DFT results

SevenNet-0 (machine-learned potential) predicts that MoNi4 (I4/m) has a B_0 of 216 GPa.